Computed values

compound & system & functional & remark & Ti 2p3/2 CLS relative to the substrate component [eV] \\
\hline
clean (101)-oriented anatase-type TiO$_2$ surface & surface Ti atom (bonded to 5 O, and to Br of the adsorbate; 0.8 Å below the adsorbate-free surface's top heavy atom) beside intact adsorbed HBr, areal coverage of 0.86 per square nanometer & HSE06 ΔSCF on r2SCAN+rVV10 geometries & its lab check passed, but had no case like this; at best metastable, as a reacted form is lower; less sure for a transition metal in a compound & -0.13 \\
pristine (001) facet of C54-type TiSi$_2$ & surface Ti atom (bonded to 8 Si, and to N of the adsorbate; 0.2 Å above the adsorbate-free surface's top heavy atom; one of 2 alike) beside intact adsorbed Hf(NEtMe)4, areal coverage of 0.64 per square nanometer & RPBE ΔSCF on r2SCAN+rVV10 geometries & its lab check passed, but had no case like this; the thin slab distorts; the surface is metastable, as it has a lower form & 0.77 \\